DFT results

MACE-MPA-0 (machine-learned potential) run on Nb2PtSi2 (P4/mbm), Co-on-Pt substitution (Co_Pt), substitution level 1/6 finished: ΔE_sub = 0.6 eV
PBEsol run on Na2LiRh3S6 (R-3) finished: longitudinal sound velocity vl (polycrystalline) = 5.208 km/s, aggregate shear-wave velocity VS = 2.856 km/s, Debye temperature (elastic) = 369.2 K
rVV10 run on Nb2Mo3S7Se3 (Cm) finished: ΔEf = -0.9 eV/atom
r2SCAN run on La2I5 (110) (P2_1/m), 7.7 Å thick film finished: average nearest-neighbor distance ⟨dNN⟩ = 3.226 Å, z_max − z_min of the slab's atomic positions = 8.091 Å, minimum nearest-neighbour distance = 3.154 Å
r2SCAN+rVV10 run on MoAl5 (R-3c) finished: N(E) within ~0.4 eV of EF = 0.242 states/eV per atom
PBEsol run on NiCo2Pd (P3m1) finished: cell length a = 2.563 Å, unit cell dimension c = 8.185 Å, density = 10.09 g/cc, average nearest-neighbor distance ⟨dNN⟩ = 2.448 Å, mean Pd–neighbor distance (12 nearest neighbors) = 2.601 Å
vdW-DF2 run on H6Cu3ZnO6Cl2 (P-3m1), neutral vacant H site (Vac_H), 36-atom simulation cell, with respect to the elemental phases (remark: doubtful: it includes the strain energy of another functional's geometry) finished: ΔEf = 1.8 eV
PET-OMAD-S (machine-learned potential) run on Ni2Cu13 (P-1), neutral C interstitial, 30-atom cell, Cu-rich finished: ΔEf = 2.1 eV
PBEsol run on In2Sn7 (P-31m) finished: cell length a = 5.688 Å, unit cell dimension c = 8.493 Å, density = 7.401 g/cc, average nearest-neighbor distance ⟨dNN⟩ = 3.276 Å, minimum nearest-neighbour distance = 3.271 Å
PBEsol run on Ti4Ru5Ga (P4/mmm) finished: ΔEf = -0.7 eV/atom
r2SCAN run on Hf3BSe3 (P2_1/m) finished: theoretical E_gap = 0.0 eV
HSEsol run on AlGeTe3, neutral vacant Te site (Vac_Te) in a sheet, 40-atom supercell finished: E_vac − E_VBM = 5.8 eV